Calculated properties

Within optB88-vdW on rev-vdW-DF2 geometries, an ordered monolayer of the amine C4H11N (R-NH2 → RNH2*, R = butyl) on unmodified titanium (0001) (molecules packed at 5.39 per nm², 2 to a cell) (remark: this kind of calculation missed its lab check; r2SCAN+rVV10's magnetism here may be an artefact; such changes were mostly too negative; noisy by about 0.05 eV; without spin, though the layer may be magnetic; its size may be too small, as electrons may leak into the layer) is found to have a change in work function on coating of -2.87 eV. Within HSE06-D3(BJ)//r2SCAN+rVV10, the reaction O-ZnCl* + H2O → O-Zn(OH)* + HCl (co-reactant's ligand exchange; following O-H* + ZnCl2 → O-ZnCl* + HCl; the grafted Zn is bonded to one O and one OH of the surface) on ZnO(0001) (wurtzite, hydroxylated, 5.6 bridging OH per nm²) (simulation box cross-sectional area: 1.08 nm2) (remark: other bonds change too; the polar slab has an unscreened field; the reference surface relaxed to a lower form; the surface rearranged as it relaxed) is found to have a calculated gap of the thin slab with its surface states (after the step, with any gaseous product gone) of 2.81 eV, a highest occupied level of the slab (after the step, with any gaseous product gone, relative to vacuum) of -6.17 eV and a lowest unoccupied level of the slab (after the step, with any gaseous product gone, relative to vacuum) of -3.36 eV. tetragonal (P42/nmc) ZrO2 with uncompensated vacancies on 1.56% of the O sites (clamped to the polar phase's (111) plane at 0% biaxial strain, in its own lowest orientation, Zr32O63 cell) was studied in LDA (remark: the same calculation in r2SCAN+rVV10 missed its lab check), where its energy relative to the polar Pca21 film equals 10.5 meV per formula unit. Within r2SCAN+rVV10, the reaction CH3* + H* → CH4(g) (recombinative desorption) at two bonded surface atoms (Ga-CH3 and As-H) on otherwise clean GaAs(110), strained by −1.5% in its plane (1.31 nm² cell) (remark: not checked against measurements) is found to have a reaction energy (to the separated products) of -0.18 eV, a reaction energy (to the adsorbed products, before desorption) of -0.36 eV and a desorption energy of the gaseous product of 0.18 eV. Within r2SCAN on PBEsol geometries, Ni randomly substituted for Al in aluminium [Fm3̄m] (2.9 defects per 100 lattice sites) is found to have a density of states at the Fermi level of 0.36 states/(eV atom). Within r2SCAN+rVV10, the etch step (*Ge)SiHCl2 + H(g) → *Ge• + SiH2Cl2(g) (H• breaking the last Si-Ge back bond, from the Si side) on Ge(111) with one H on each top Ge atom (periodic surface cell, 1.25 nm² in area) (remark: this method missed its lab check on barriers; any barrier to the etchant's arrival is left out; its electronic state is in doubt; semilocal DFT tends to lower or remove radicals' barriers; the saddle covers only a later part of the step) is found to have an activation barrier (from the start of the path) of 0.21 eV, a transition-state energy (relative to the separated reactants) of -0.78 eV and an overall barrier (largest rise from any state to a later one, desorption included) of 0.23 eV. An In atom (neighbours O at 2.17, 2.17, 2.20, 2.20 and 2.20 Å; H at 1.94 Å; nearest metal Zn at 2.99 Å; 1.94 Å from the defect) at an O vacancy holding one H (charge 0; as H on metal; the missing O was bonded to 2 In and 1 Ga; nearest metals Ga at 1.7 Å, In at 2.0 Å, In at 2.4 Å, Ga at 3.3 Å and Zn at 3.4 Å) in InGaZnO₄ (amorphous, quench rate = 3 K/ps) was studied in HSE06 on r2SCAN geometries (remark: not checked against measurements; a learned potential made the glass; it may ionize in a larger cell; this method's Ga and In couplings were 30 to 70% too small in two measured radicals; the isotropic part lacks core polarization; this form is never the stable one in HSE06), where its isotropic ¹¹⁵In hyperfine coupling equals 495 MHz, its principal ¹¹⁵In hyperfine value (smallest in size) equals 475 MHz, its principal ¹¹⁵In hyperfine value (middle in size) equals 476 MHz and its principal ¹¹⁵In hyperfine value (largest in size) equals 534 MHz. Within PBEsol + Landauer transport, the (224̄3) twin interface in WC-type TaN (remark: the same calculation in r2SCAN missed its lab check on pure metals' clean boundaries; sensitive to the cell, as the crystal has few channels; its magnetic state is unsure) is found to have a specific resistance of 81.0 fΩ m², a mean electron reflection probability of 77.0 % and a Landauer conductance per area of 0.009509 ×10¹⁵ S/m². Within r2SCAN+rVV10, polar orthorhombic (Pca21) ZrO₂ with Mg on 6.25% of the cation sites and compensating vacancies on 3.12% of the O sites (on a (111) polar-phase template at 0% epitaxial strain, in its own energetically favored orientation, one Zr₃₀Mg₂O₆₂ quasirandom configuration) is found to have an effective coordination number of Mg of 5.4, a mean bond length of Mg of 2.085 Å, an effective coordination number of Zr of 6.5, a mean bond length of Zr of 2.136 Å, an effective coordination number of O of 3.4 and a mean bond length of O of 2.134 Å. Within PBEsol on rescaled r2SCAN geometries, a freestanding [001]-oriented nanowire, 0.43 nm in diameter, of palladium monosilicide [Pnma] (6 atoms per unit cell, composition Pd₃Si₃) (remark: partly reconstructed from the ideal cut) is found to have a density of states at the Fermi level (broadened, with the Fermi level inside its gap) of 0.000 states/(eV atom). An O atom (bonded to 3 Ga; 2.53 Å from the defect) at an O vacancy holding two H (charge 0; as two H on metals; the missing O was bonded to 3 Ga; nearest metals Ga at 1.8 Å, Ga at 2.1 Å, Ga at 2.2 Å, Zn at 3.4 Å and Ga at 3.5 Å) in gallium zinc oxide (amorphous, 2 Ga per 1 Zn) was studied in HSE06 on r2SCAN geometries (remark: such values missed their lab check; a learned potential made the glass), where its quadrupole coupling C_Q of ¹⁷O equals 5.81 MHz. Within transition-state theory on rev-vdW-DF2//r2SCAN+rVV10, the reaction Si2H6(g) → SiH3* + SiH3* (dissociative adsorption; SiH3 goes to the In atom and SiH3 to the As atom) at two bonded surface atoms (bare In and bare As) on clean InAs(110) (1.57 nm² cell) (remark: r2SCAN+rVV10 missed its lab check on barriers) is found to have a log10 of the rate of crossing the barrier in s⁻¹ (from the gas at 1 Torr, per free site, 400 °C) of -5.4, a log10 of the rate of crossing the barrier in s⁻¹ (from the gas at 1 Torr, per free site, 550 °C) of -4.0, a log10 of the rate of crossing the barrier in s⁻¹ (from the gas at 1 Torr, per free site, 700 °C) of -3.0, a log10 of the rate constant of crossing the barrier in s⁻¹ (from the adsorbed state, 400 °C) of 1.9, a log10 of the rate constant of crossing the barrier in s⁻¹ (from the adsorbed state, 550 °C) of 3.8 and a log10 of the rate constant of crossing the barrier in s⁻¹ (from the adsorbed state, 700 °C) of 5.1. Within ωB97X-D3(BJ), the bimolecular oxidative-addition reaction between IrH(PF₃)₃(g) and CH₃CH₂I(g) producing IrH(C₂H₅)I(PF₃)₃(g) is found to have a Hirshfeld charge on the Ir in the first reactant of -0.23 e, a C-I distance (reacting bond in the second reactant) of 2.13 Å, a C-I Mayer bond order (reacting bond in the second reactant) of 1.03 and a Hirshfeld charge on the C at the reaction site in the second reactant of -0.08 e. Within rev-vdW-DF2, the reaction Al(iPr-amd)(CH3)* → Al(iPr-amd)* + CH3* on Al/Cu-terminated θ-CuAl2(101) (iPr-amd: N,N'-diisopropylacetamidinate) (remark: this method missed its lab check) is found to have an activation barrier from the adsorbed reactant of 0.62 eV. Within HISS, V_O with H and F added, near the amorphous SiO₂/amorphous InGaZnO₄ interface (2.2 Å from interface 1 on the amorphous InGaZnO₄ side) (remark: one site in one model; not checked against measurements) is found to have a binding energy (positive if bound) relative to a free H atom and a free F atom (Fermi level at the CBM of amorphous InGaZnO4) of 7.30 eV. Within r2SCAN+rVV10, tetragonal (P42/nmc) Hf0.5Zr0.5O2 with N on 3.12% of the anion sites and compensating vacancies on 1.56% of the O sites (clamped to the polar phase's (111) plane at +2% biaxial strain, in its own lowest orientation, one quasi-random Hf16Zr16O61N2 cell) (remark: the tetragonal cell is distorted, and is tetragonal only on average) is found to have a mean Bader charge of Hf of 2.72 e, a mean Bader charge of Zr of 2.68 e, a mean Bader charge of O of -1.36 e and a mean Bader charge of N of -1.77 e. Within G0W0@ωB97X-D3(BJ)//ωB97X-D3(BJ), gaseous Ga(acac)2 (name: bis(acetylacetonato)gallium) (remark: not checked against measurements) is found to have a binding energy of occupied level 1 (counted from the highest, with levels of like energy grouped) of 5.1 eV, a binding energy of occupied level 2 (counted from the highest, with levels of like energy grouped) of 8.3 eV, a binding energy of occupied level 3 (counted from the highest, with levels of like energy grouped) of 8.8 eV, a binding energy of occupied level 4 (counted from the highest, with levels of like energy grouped) of 9.7 eV, a binding energy of occupied level 5 (counted from the highest, with levels of like energy grouped) of 9.7 eV and a binding energy of occupied level 6 (counted from the highest, with levels of like energy grouped) of 10.1 eV. Within HSE06, a manganese substitutional on germanium in rutile germanium(IV) oxide [P4₂/mnm] (remark: this method missed its lab check) is found to have a highest stable charge of 0.00 e and a lowest stable charge of -1 e. Within rev-vdW-DF2, O₂ adsorbed on Ru(101̄5) precovered with 1.2 chd per nm² (1.69 nm² cell, chd: 1,3-cyclohexadiene) (remark: this method missed its lab check on clean surfaces; an adsorbed state may be short-lived; it may split as it lands; the clean surface's cell may differ in width) is found to have a change in adsorption energy from the clean surface (positive if weaker) of 0.10 eV. Within r2SCAN+rVV10, a wurtzite-phase Al₀.₆₇Sc₀.₃₃N (0001) layer between two grounded Ru (0001) contacts (8 cation planes thick, ordered alloy with zigzag chains of the rarer cation, hcp Ru strained to fit the film, abrupt single-domain model, with 2/3 N added for each outermost cation at its top interface, polarized toward the top interface) (remark: the same calculation in HSE06 missed its lab check) is found to have an electron barrier (interface that the polarization points away from) of 1.43 eV, an electron barrier (interface that the polarization points toward) of 2.10 eV, a hole barrier (interface that the polarization points away from) of 1.90 eV and a hole barrier (interface that the polarization points toward) of 1.23 eV. An O atom (bonded to 3 In; 3.72 Å from the defect) at an O vacancy with one H 3.4 Å away (charge -1; as H on metal; the missing O was bonded to 2 In, 1 Ga and 1 Zn; the metals nearest to the vacant site are In at 1.9 Å, In at 1.9 Å, In at 2.5 Å, Zn at 2.5 Å and Ga at 3.3 Å) in amorphous In-Ga-Zn oxide (In:Ga:Zn = 3:1:1) was studied in HSE06 on r2SCAN geometries (remark: such values missed their lab check; a learned potential made the glass; metals trap two of the electrons, and in HSE06 such forms are almost never as stable as charge +1), where its quadrupole coupling C_Q of ¹⁷O equals 5.42 MHz. Within PBE0-D3(BJ) on r2SCAN+rVV10 geometries, the reaction Si-O + HCl → Si-Cl + H-O of one molecule with one Si-O bond in amorphous SiOCN with 11% H (modelled as Si40O40N18C10H14) (at one 1.6 Å bond picked as typical, with the attacked Si bonded to 4 O, and the leaving O to 2 Si at an angle of 142° to the bond) (remark: the same calculation in r2SCAN+rVV10 missed its lab check on reaction energies; the glass is a bond-switching model; the attacked bond doesn't fully break) is found to have a reaction energy (from the free gas and the empty glass, negative if favourable) of 1.54 eV. An O atom (bonded to 3 In and 1 Zn at 1.95 to 2.44 Å) in amorphous In-Ga-Zn-O (In:Ga:Zn = 5:1:6) (pristine, quenched model 7) was studied in LAK on r2SCAN geometries (remark: such values missed their lab check; a learned potential made the glass), where its quadrupole coupling C_Q of ¹⁷O equals 3.75 MHz. Within HSE06, a pair made of a gold substitutional and vanadium at an interstitial site in diamond cubic elemental silicon (charge -1, spin 3/2, about C3v symmetry, nucleus: Si with 3 Si at 2.34 to 2.35 Å, 1 Au at 2.46 Å and 1 V at 2.72 Å, 2.72 Å from the atom with the most spin, mean of 3 alike) (remark: sensitive to the k-mesh; the isotropic part lacks core polarization) is found to have an isotropic ²⁹Si hyperfine coupling a of 24.3 MHz and an axial ²⁹Si hyperfine coupling b (A∥ = a + 2b) of 1.88 MHz. Zn on Si's site in zinc-blende SiGe [F-43m] (an ordered alloy, charge -1, spin 1/2, about Cs symmetry, nucleus: Ge with 4 Si at 2.40 to 2.41 Å, 3.89 Å from the atom with the most spin) was studied in HSE06 (remark: probably depends on the cell's size; the isotropic part lacks core polarization), where its principal ⁷³Ge hyperfine value (smallest in size) equals -1.65 MHz, its principal ⁷³Ge hyperfine value (middle in size) equals -1.78 MHz and its principal ⁷³Ge hyperfine value (largest in size) equals -7.71 MHz. IrCl(CO)3 adsorbed on Si-terminated IrSi(011) (axes b < a < c) precovered with 7.6 CH3 per nm² (slab area 1.57 × 10⁻¹⁴ cm² per cell) was studied in r2SCAN+rVV10//rev-vdW-DF2 (remark: the same calculation in rev-vdW-DF2 missed its lab check on clean surfaces; an adsorbed state may be short-lived; it may split as it lands; it binds differently on the clean surface), where its change in adsorption energy from the clean surface (positive if weaker) equals 2.86 eV. The arsenic–boron complex (As_N–B_Ga) in wurtzite gallium mononitride (M_tot = 0 μ_B at q = +2, M_tot = 1 μ_B at q = +1) was studied in HSE06 (remark: one vibration describes it poorly; such barriers missed their lab check, and real ones can be far lower), where its classical capture barrier from the configuration-coordinate curves (hole capture at charge +1) equals 0.07 eV. Within RPBE on rescaled r2SCAN geometries, an added nitrogen atom in amorphous Ta₅₀N₃₂O₁₈ (one amorphous cell, energetically most favourable site, Ta 2.12 Å, Ta 2.16 Å, Ta 2.17 Å, Ta 2.23 Å, Ta 2.35 Å nearby, zero-point energy excluded) (remark: not checked against measurements; a most stable site has a host atom moved to another place, and a lower one may have been missed; a learned potential made the glass) is found to have a solution energy at the most stable site (per atom, from N2 gas) of -1.60 eV. the dissociation of adsorbed N₂H₄ into adsorbed NH₂NH and H on the Ir(211) surface precovered with 1.6 MeCp ligands per nm² (slab area 1.82 × 10⁻¹⁴ cm² per cell) was studied in optB88-vdW//rev-vdW-DF2 (remark: the same calculation in rev-vdW-DF2 missed its lab check on clean surfaces' barriers), where its activation barrier from the adsorbed reactant equals 0.60 eV and its reverse activation barrier from the separately adsorbed products equals 1.25 eV. an N vacancy near the interface of pseudomorphic Al₀.₂₅Ga₀.₇₅N on GaN(0001) (1.0 Å into the Al0.25Ga0.75N from interface 1, the Ga face, (0001), of GaN against Al0.25Ga0.75N) was studied in HSE06 (remark: one site in one model; a metastable level; this method missed its lab check), where its transition level above valence band of GaN (+3/+2) equals 0.52 eV and its transition level above valence band of GaN (+2/+1) equals 0.42 eV. Within optB88-vdW//rev-vdW-DF2, the reaction Co(CO)4* → Co(CO)3* + CO* on Si-terminated CoSi2(111) precovered with 5.4 Co per nm² (1.12 nm² cell) (remark: the same calculation in rev-vdW-DF2 missed its lab check on clean surfaces' barriers; the program warned about an electronic state; no saddle, as the path falls straight to the products) is found to have an energy of the proposed path's top relative to the gas-phase reactant of -3.26 eV. Within r2SCAN, near-interface In_Al in an a-Al₂O₃/a-In₃GaZn₂O₈ stack (0.4 Å into the amorphous In3GaZn2O8 from interface 1, at a site bonded to 5 O, Fermi level at the VBM of amorphous In3GaZn2O8, against tetragonal In and fcc Al) (remark: one site in one model; not checked against measurements) is found to have a formation energy (charge 0) of 4.03 eV.